Simulation summary

Crystal	Symmetry	System	Theory	Result
palmierite-type Ba$_{3}$Nb$_{2}$O$_{8}$	-	+3.6% shear strain between [0001] and [1-100]	GGA-PBEsol	calculated bandgap 4.52 eV
tetragonal PTO	-	at 8 GPa	LDA	hole eff. mass (directional harmonic avg.) 0.405 m₀
mercury silver chloride HgAg$_{6}$Cl$_{8}$	Fm$\bar{3}$m, no. 225	-	GFN1-xTB (tight binding)	CBM effective mass 0.70 m₀
HfTa$_{2}$W$_{2}$Cr intermetallic	C2/m, no. 12	-	PET-OMat-S (machine-learned potential)	bulk modulus B$_{0}$ 204 GPa